Computed values

Compound  Space group  System  Functional  Donor ionisation energy E_C − E_D calculated with HSE06 [eV]  Deepest defect level from the nearest band edge (HSE06) [eV]
ZrTi2O6  P1  lithium interstitial (Li_i)  the study of a defect in HSE06 (with r²SCAN's lattice and size correction)  0.72  0.72